DFT results

Task: estimate the PET-MAD-S 1.6 (machine-learned potential) result for CuPb2As3 (space group Cc) (-1.5% biaxial strain in the (010) plane).
Answer: volume 27.1 Å³ per atom

Q: What does GGA-PBEsol give for hexagonal LiZrNO (space group P$\bar{6}$m2, hexagonal)?
A: The lowest optical phonon at the zone centre (negative if imaginary) is 228.9 cm⁻¹, the mean electronic relative permittivity is 5.706 and the long-wavelength refractive index (mean over directions) is 2.389.

Task: estimate the GGA-PBEsol result for hexagonal In$_{2}$Ni$_{2}$Te (space group P$\bar{6}$m2, hexagonal).
Answer: density of states within about 0.2 eV of the Fermi level 0.719 states/eV per atom, spin polarisation near the Fermi level -7.93 %, largest spin moment on one atom 0.157 μB, shear modulus (Hill average) 23.77 GPa, Young's modulus (Hill average) 65.47 GPa and elastic constant C11 134.1 GPa

Task: estimate the r²SCANh result for monoclinic GeSH$_{2}$ (space group Cm, monoclinic).
Answer: calculated smallest direct gap 3.435 eV

Task: estimate the PET-OMat-S (machine-learned potential) result for trigonal AlB$_{2}$P$_{2}$Sb (space group P3m1, trigonal).
Answer: bulk modulus 100 GPa

Task: estimate the r²SCAN result for InAl5P3N3 (space group P3m1).
Answer: formation energy -0.68 eV per atom

Task: estimate the HSE result for CaZn2 (space group Fd-3m).
Answer: calculated band gap 0.00 eV

Q: What does PET-MAD-S 1.6+D3(BJ) (machine-learned potential) give for triclinic VNIBr$_{3}$ (space group P$\bar{1}$, triclinic)?
A: The formation energy is -0.70 eV per atom.

Q: What does GGA-PBEsol give for monoclinic BAl$_{2}$N$_{3}$ (space group Cc, monoclinic) (+2% biaxial strain parallel to (100), zero out-of-plane strain)?
A: The calculated band gap is 2.80 eV.

Task: estimate the HSE result for tetragonal TlAgSe (space group P4/nmm, tetragonal) (in the unit cell of KAgSe).
Answer: mean distance to the nearest neighbour 2.976 Å and mean distance from the Tl site to its 9 nearest neighbours 3.407 Å

Task: estimate the rVV10 result for trigonal HfSnSe$_{3}$Te (space group P3m1, trigonal).
Answer: lattice constant a 3.909 Å, lattice constant c 12.66 Å, density 6.561 g/cm³ and mean distance to the nearest neighbour 2.777 Å

Task: estimate the TM result for tetragonal ZrAgIn$_{2}$ (space group P4/mmm, tetragonal).
Answer: density of states within about 0.2 eV of the Fermi level 0.379 states/eV per atom and mean Fermi velocity 5.811 10⁵ m/s